Calculated properties

## atomic Br adsorbed on Ru(0001), with a quarter layer of O in hcp hollows (2×2), areal density of adsorbates: 0.99 nm⁻²
RPBE results
remark: not checked against measurements
adsorption energy (negative if bound): -2.55 eV
adsorption energy (against half a free Br2 molecule): -1.43 eV

## unsaturated bond on a Si atom bonded to three N atoms, close to the interface of Si<sub>3</sub>N<sub>4</sub> on the polar faces of Al<sub>0.25</sub>Ga<sub>0.75</sub>N, a-Si<sub>3</sub>N<sub>4</sub>/Al<sub>0.25</sub>Ga<sub>0.75</sub>N(000-1) N-face, interface 2, 5.1 Å into the a-Si<sub>3</sub>N<sub>4</sub>
HISS results
remark: one site in one model; the same calculation in HSE06 missed its lab check
effective correlation energy U (charge 0): 1.56 eV

## 2-atom Au nanocluster on the hydroxylated α-Al<sub>2</sub>O<sub>3</sub>(0001) surface carrying 15.3 bridging OH per nm², most favorable adsorption geometry found, cluster unreacted with the surface
PBEsol results
remark: the same calculation in r2SCAN+rVV10 missed its lab check
binding energy per atom against isolated adatoms (positive if bound): 1.22 eV
energy to detach one atom as an isolated adatom: 2.43 eV
energy per atom relative to the bulk metal: 1.67 eV
binding energy per atom against free atoms (positive if bound): 2.07 eV

## COOH on the mixed aluminum/cobalt-terminated CoAl (110) surface
RPBE//rev-vdW-DF2 results
remark: the same calculation in rev-vdW-DF2 missed its lab check
formation energy (against H2O(g), CH4(g) and H2(g)): 1.80 eV

## Nb<sub>5</sub>Pt<sub>3</sub>O [No. 193], structure optimized with r2SCAN
r2SCAN+SOC + Boltzmann transport with a constant relaxation time results
remark: the same calculation in r2SCAN missed its lab check on Hall coefficients for a constant mean free path; the mean Hall coefficient's sign depends on the scattering that is assumed; may not be converged; so anisotropic that a polycrystal's value can lie far from the mean
ordinary weak-field Hall coefficient at 295 K (negative if electron-like) (field along a): -1.12 ×10⁻¹⁰ m³/C
ordinary weak-field Hall coefficient at 295 K (negative if electron-like) (field along c): -4.10 ×10⁻¹⁰ m³/C
ordinary weak-field Hall coefficient at 295 K (negative if electron-like) (averaged over directions): -2.11 ×10⁻¹⁰ m³/C

## AlH3(NMe3) adsorbed on bare CoSi2(111), ending in a Si-Co-Si trilayer, coverage 0.91 per nm², reacted: split into AlC3H11N (on Co and Si) and H (on Co), 1 Al-H bond opened
r2SCAN+rVV10 results
remark: not checked against measurements; other products may be lower
reactive adsorption energy from the gas (negative if exothermic): -2.94 eV

## bare Mo(110) slab, surface Mo atom (bonded to 10 Mo, and to O and Mo of the adsorbate; level with the adsorbate-free surface's top heavy atom; one of 3 alike) beside the adsorbed product of the step MoO2Cl* → MoO2* + Cl* (earlier: MoO2Cl2 dissociates at its bond to Cl), adsorbed at an areal density of 0.89/nm²
PBEsol ΔSCF on r2SCAN+rVV10 geometries results
remark: its lab check passed, but had no case like this; the product may have lower forms
core-level Mo 3d5/2 binding energy (from the Fermi level, calibrated to one measured line): 227.83 eV
core-level Mo 3d5/2 binding-energy shift (relative to the substrate's own line): -0.07 eV

## the gas-phase ion-pair formation e⁻ + NiCl2(AsH3) → NiCl2⁻ + AsH3⁺ + e⁻
B2GP-PLYP-D3(BJ)//ωB97X-D3(BJ) results
remark: not checked against measurements
thermochemical threshold energy at 0 K: 6.92 eV